Calculated properties

At the EAM (force field) level, MgZrNi4 (F-43m) shows a volume of 13.9 Å³/atom.